Simulation summary

In experiments on LaB6 (Pm-3m), the bulk modulus is 163.2 GPa (single crystal, 300 K, derived from measured elastic constants, sound velocity). LaB6 (space group Pm-3m, #221) was studied in MACE-MPA-0 (machine-learned potential), where its bulk modulus B equals 202 GPa.
BaZn2PAs (space group P3m1, #156) was studied in MACE-MPA-0 (machine-learned potential), where its bulk modulus B equals 58 GPa.